Simulation summary

| Compound | Symmetry | Functional | Calculated electronic band gap [eV] | expt. |
|---|---|---|---|---|
| β-cristobalite SiO<sub>2</sub> | I-42d, No. 122 | hybrid DFT (HSE06) | 7.6 | SiO2 (phase not stated): band gap 8.6 eV |
| ordered Zr<sub>0.5</sub>Ti<sub>0.5</sub>S<sub>2</sub> | P-1, No. 2 | hybrid DFT (HSE06) | 1.1 | - |